CuI (F4̄3m), tensile loading in the [100] direction, uniaxial stress state; r²SCAN (remark: past the first instability in r2SCAN); lowest normal-mode frequency of a small supercell at tensile strain ε = 30% (centre-of-mass translations omitted, negative for an unstable mode): -1.10 THz; lowest normal-mode frequency of a small supercell at tensile strain ε = 35% (centre-of-mass translations omitted, negative for an unstable mode): -2.18 THz; lowest normal-mode frequency of a small supercell at tensile strain ε = 52.5% (centre-of-mass translations omitted, negative for an unstable mode): -3.77 THz
the reactant complex of the gas-phase abstraction WOF4 + GeH3 → WOF3 + GeH3F, doublet; r2SCAN-D4//ωB97X-D3(BJ) (remark: not checked against measurements; strong spin-orbit coupling is left out); H − H(separated reactants) at 298 K: -22.1 kJ mol⁻¹